Calculated properties

At the r²SCAN level, the point defect Ga(In) in IGZO (InGaZnO4) (P2/m, #10) (Ga and Zn ordered in rows, charge 0, on the In site with 6 O at 2.17 to 2.23 Å, atom: Ga with 6 O at 2.01 to 2.12 Å, part of the defect) shows a ground-state partial charge on gallium from Bader analysis of 1.95 e and a defect-induced change in the Bader charge on gallium of 0.02 e.
According to r²SCAN, C on O's site next to C on O's site in β-Ga2O3 (C2/m) (charge +2, on the O site with 3 Ga at 1.84 to 1.94 Å) (remark: leaves out electrons in basins with no nucleus) has a net atomic charge from Bader analysis for one Ga atom 2.1 Å from the center of the defect of 1.81 e, a net atomic charge from Bader analysis for one Ga atom 2.5 Å from the center of the defect of 1.82 e, a net atomic charge from Bader analysis for one O atom 2.7 Å from the center of the defect of -1.28 e, a q_Bader(Ga) averaged over 2 atoms 2.7 Å from the defect center of 1.95 e, a q_Bader(O) averaged over 2 atoms 2.8 Å from the defect center of -1.29 e and a net atomic charge from Bader analysis for one O atom 3.3 Å from the center of the defect of -1.30 e.